First-principles data

Calculations on LaSb [P4/mmm] with GGA-PBEsol (remark: doubtful) yield a ΔE_f of -1.03 eV atom⁻¹. When LaSb (NaCl type, Fm-3m) is measured, the formation enthalpy is -1.54 eV/atom. With MS1, we obtain for Pt9ScMg2 [R-3m] (remark: doubtful: it includes the strain energy of another functional's geometry) a ΔE_f of -0.61 eV atom⁻¹. Calculations on YPdAu4 [R3m] with SevenNet-0 (machine-learned potential) yield a ΔE_f of -0.53 eV atom⁻¹. Calculations on WTeO6 [Cmmm] with GGA-PBEsol yield a ΔE_f of -1.55 eV atom⁻¹. Calculations on V2MnBaAgNaO8 [P3m1] with rMS-RPBEl (remark: doubtful: it includes the strain energy of another functional's geometry) yield a ΔE_f of -2.03 eV atom⁻¹. Calculations on AuRh [I41/amd] with optPBE-vdW yield a ΔE_f of 0.18 eV atom⁻¹. Calculations on IrPu2 [P-62m] with GGA-PBEsol yield a ΔE_f of -0.50 eV atom⁻¹. With revTPSS, we obtain for Al3Co3Ti2 [P4mm] (remark: doubtful: it includes the strain energy of another functional's geometry) a ΔE_f of -0.39 eV atom⁻¹. Calculations on Mo3HfC2N2 [R-3m] with LDA (remark: doubtful: it includes the strain energy of another functional's geometry) yield a ΔE_f of -0.51 eV atom⁻¹. With GGA-PBEsol, we obtain for In3Sc4Te [Cmmm] a ΔE_f of -0.45 eV atom⁻¹. With r²SCAN, we obtain for SnCoIrCu [F-43m] (remark: doubtful: it includes the strain energy of another functional's geometry) a ΔE_f of 0.10 eV atom⁻¹. With MACE-MPA-0 (machine-learned potential), we obtain for Cu2Pt4Se3S3 [P3m1] a ΔE_f of -0.24 eV atom⁻¹. With HSE, we obtain for GaAsO4 [C2221] a ΔE_f of -1.60 eV atom⁻¹. In the lab, GaAsO4 (P3121) shows a formation enthalpy of -240.6 kcal/mol (298 K). With PET-OMat-S (machine-learned potential), we obtain for TaPtCoZn [F-43m] (remark: not the ground state) a ΔE_f of -0.36 eV atom⁻¹. Calculations on HfU2 [P6/mmm] with r²SCAN yield a ΔE_f of 0.07 eV atom⁻¹. With LDA, we obtain for NiFeTaTi [F-43m] a ΔE_f of -0.30 eV atom⁻¹. Calculations on CoPdNiSi6 [P3m1] with r²SCAN yield a ΔE_f of -0.32 eV atom⁻¹. With r²SCAN, we obtain for Fe2Co2Ni5 [C2/m] (remark: doubtful: it includes the strain energy of another functional's geometry) a ΔE_f of -0.05 eV atom⁻¹. Calculations on MoScCa2O6 [C2/m] with LDA (remark: doubtful: it includes the strain energy of another functional's geometry) yield a ΔE_f of -3.21 eV atom⁻¹. Calculations on MoTiY2CSi2 [Cm] with GGA-PBEsol yield a ΔE_f of -0.68 eV atom⁻¹. Calculations on ZnAuY [Pnma] with AM05 (remark: doubtful: it includes the strain energy of another functional's geometry) yield a ΔE_f of -0.70 eV atom⁻¹. With r²SCAN, we obtain for Ti8Rh [I4/mmm] a ΔE_f of -0.14 eV atom⁻¹. With HSE, we obtain for MnAg5Al [P4/mmm] a ΔE_f of 0.05 eV atom⁻¹. With PET-OMat-S (machine-learned potential), we obtain for Tm2PdPtBi2 [P-4m2] a ΔE_f of -0.94 eV atom⁻¹.